Computed values

Crystal; Space group; Case; Method; Remark; Computed band gap [eV]
ordered Ge0.2Si0.8C; Imm2; -; HSE; -; 2.18
potassium barium bismuth oxide KBa2BiO5; Immm; -2% (010) biaxial strain; MN12-SX; -; 3.19
magnesium zinc telluride Mg2ZnTe3; Cc; -; HSE; -; 2.85
barium rhodium oxide Ba3RhO6; C2/m; -; HSE12s; not the ground state; 1.09